Simulation summary

We ran r²SCAN+rVV10 on C₂₆H₂₄Cd₂N₆O₁₄ (space group P1̄, #2) and found that its B/G is 1.91, its vl is 3.19 km/s, its vt is 1.77 km/s, its mean sound speed is 1.97 km/s, its θD is 269 K and its minimum lattice thermal conductivity is 0.78 W/m·K.